Computed values

crystal	system	functional	R(N-Ga) in the transition-state geometry, new bond [Å]	R(H-N) in the transition-state geometry, new bond [Å]	d(N–H) at the TS (bond cleaved) [Å]	lower bound on the TS imaginary frequency [cm-1]
GaN(101̄0) surface without adsorbates	reaction NH3(g) → NH2* + H* (dissociative adsorption; NH2 goes to the Ga atom and H to the N atom) at two top atoms that face each other across a trough (bare Ga and bare N), lateral cell area of 1.32 nm²	r2SCAN+rVV10	1.97	1.29	1.33	1103